| Compound | Symmetry | System | Functional | Density of states within about 0.4 eV of the Fermi level [states/eV per atom] |
|---|---|---|---|---|
| orthorhombic Pd3YBa2Sb4 | C222, #21 | Ag replacing Pd (Ag_Pd) (4-fold site), 1 in every 9 substituted | PBEsol | 0.325 |
| orthorhombic Pt2Ta | Immm, #71 | neutral vacancy on the Pt sublattice (V_Pt), supercell of 27 atoms | WC | 0.551 |
| tetragonal Mo2WNbSi8 | I4/mmm, #139 | neutral vacancy on the Si sublattice (V_Si) (next to 4 Mo, 1 Nb and 5 Si), supercell of 24 atoms | mBEEF | 0.354 |
| triclinic Fe5Mn | P1, #1 | - | PBEsol | 1.203 |